DFT results

[r2SCAN+rVV10] As₃LiSi₂ (space group Cc): net magnetization = 0.00 μ_B/atom
[DFT-r2SCAN] AsInNi₆ (space group P4/mmm): elongation ratio of the Wulff shape = 1, flatness of the equilibrium crystal shape = 1.04, surface energy weighted by Wulff facet area fractions = 1.60 J/m2, ΔEf (5 nm particle) = 0.049 eV/atom, equilibrium morphology sphericity = 0.93, area fraction of {001} facets in the Wulff shape = 4.5 %
[DFT-r2SCAN] AlNZr₃ (space group Cmcm): minimum swap energy ΔE_swap over pairs of unlike atoms = 3.31 eV
[r2SCAN+U] Zn7Mo6O24 (space group P-1): largest atomic magnetic moment = 0.43 μ_B, net magnetization = 0.00 T, energy advantage of parallel spin alignment over the best alternative arrangement = -7 meV per magnetic atom
[r2SCAN+rVV10] AlAsGaP (space group R3m): E-modulus = 125 GPa
[revTPSS] Mg₄PdSr (space group Pmma), H interstitial: M_tot(host cell + one H atom) − M_tot(host cell) = 0.00 μ_B
[DFT-r2SCAN] C₃OZr₄ (space group Cmmm): cell volume per atom = 12.8 Å3/atom
[DFT-r2SCAN] BaPt2In3 (space group P6/mmm): density = 10.00 g/cc, E_compound − E_competing phases = 126 meV atom⁻¹, E_coh per atom = 4.07 eV/atom, density of states at the Fermi level = 0.62 per eV per atom
[DFT-r2SCAN] Ge₂Mn₁₃ (space group P3̄m1): cell volume per atom = 14.7 Å3/atom
[DFT-r2SCAN] AlMgPd (space group Imma): net magnetization = 0.00 μ_B/atom
[r2SCAN+rVV10] CaLa₂Se₄ (space group I4̄2d): incompressibility = 62 GPa
[DFT-r2SCAN] HfN₂Ti₃ (space group Amm2), B interstitial: Eb of one added B atom = -0.08 eV, volume change on inserting one B atom = 5.5 Å3, M_tot(host cell + one B atom) − M_tot(host cell) = 0.00 μ_B
[r2SCAN+rVV10] Rb2NaSbCl6 (space group Fm-3m): net magnetization = 0.00 μ_B/atom
[HSE06, as a correction to r2SCAN+rVV10] O₃Rb₂Sn₂ (space group R3̄m), (0001) surface: HSE06 depth of the valence band maximum below the vacuum level = 2.60 eV, electron affinity (EA) from the HSE06 hybrid functional = 1.05 eV
[r2SCAN+rVV10] BaCuScSe3 (space group Cmcm), neutral Se vacancy: change in total supercell magnetisation on introducing a vacancy = 0.00 μ_B
[r2SCAN+rVV10] MoN₂Zn (space group P6₃mc): density = 7.54 g/cc, E_compound − E_competing phases = -6 meV atom⁻¹, E_coh per atom = 4.81 eV/atom